Formula & Space group & Method & Remark & Result \\
\hline
Sm2O2Se & P-3m1, no. 164 & HSE06 & 4f levels left out & computed smallest valence-to-conduction band separation at the same k-point 3.52 eV \\
C12H10Cu2N4O8 & P21/c, no. 14 & r2SCAN+rVV10 & - & computed smallest valence-to-conduction band separation at the same k-point 1.76 eV \\
Zn3BeSe4 & P-43m & HSE06 & - & computed smallest valence-to-conduction band separation at the same k-point 2.99 eV; bandgap calculated with spin–orbit coupling (SOC) 2.85 eV; computed direct band gap with SOC 2.85 eV \\
CsPbInBr6 & P312 & HSE06 & - & computed smallest valence-to-conduction band separation at the same k-point 3.77 eV; bandgap calculated with spin–orbit coupling (SOC) 3.43 eV; computed direct band gap with SOC 3.68 eV \\
Na5WO6 & C2/m, no. 12 & HSE06 & - & computed smallest valence-to-conduction band separation at the same k-point 0.36 eV \\
SmBO3 & P-1, no. 2 & GW (G0W0@r2SCAN) & 4f levels left out & computed smallest valence-to-conduction band separation at the same k-point 8.03 eV; quasiparticle residue at the top of the valence band 0.79; Z factor at the conduction band edge 0.85 \\
Rb3Y2NpTe6 & C2/m, no. 12 & HSE06 & - & computed smallest valence-to-conduction band separation at the same k-point 2.23 eV \\
Rb6AgCl5 & C2/m, no. 12 & HSE06 & - & computed smallest valence-to-conduction band separation at the same k-point 3.36 eV; bandgap calculated with spin–orbit coupling (SOC) 3.32 eV \\